{"compound": "α-cristobalite SiO2(101) terminated by 4.9 non-geminal single silanol groups per nm²", "system": "reaction O-H* + SiMe3Cl + H2O → O-SiMe3* + HCl + H2O (first ligand exchange), lateral cell area of 1.63 nm²", "method": "r2SCAN+rVV10", "zero-point vibrational energy (ZPVE) correction to the barrier height, measured from the adsorbed state [eV]": 0.01, "ZPE correction to the transition state energy, referenced to the separated reactants [eV]": 0.15, "zero-point correction to the co-adsorption energy of both molecules before reaction [eV]": 0.14, "ZPE(separated products) − ZPE(separated reactants) [eV]": -0.10}
{"compound": "clean Si(001)-2×1, calculated in a cell of four dimers", "system": "reaction PH3(g) → PH2* + H* (dissociative adsorption) at the two atoms of one dimer (bare Si and bare Si), 1.18 nm² cell", "method": "r2SCAN+rVV10", "zero-point vibrational energy (ZPVE) correction to the barrier height, measured from the adsorbed state [eV]": -0.10, "ZPE correction to the transition state energy, referenced to the separated reactants [eV]": 0.00, "ZPE shift of the initial-state adsorption energy (before reaction) [eV]": 0.10, "ZPE(product) − ZPE(separated reactants) [eV]": 0.06}
{"compound": "H-covered Si(001)-2×1, with its top three layers of Ge", "system": "reaction H* + H* → H2(g) (recombinative desorption) with one atom from each of two neighbouring top atoms that aren't dimerised (GeH-H and GeH-H), 2.36 nm² cell", "method": "r2SCAN+rVV10", "zero-point correction to the activation barrier [eV]": -0.15, "change in the reaction energy on including ZPE, with the products fully separated [eV]": -0.13}